DFT results

Compound, Symmetry, System, Theory, Result
tetragonal Mg1 N1 Ni1 (110), "P4/mmm, tetragonal", 13.2 Å thick film, r2SCAN meta-GGA, computed band gap 0.0 eV
orthorhombic As1 Rh1 S1 (100), "Pmn2_1, orthorhombic", 9.1 Å thick film, r²SCAN+SOC, work function 5.1 eV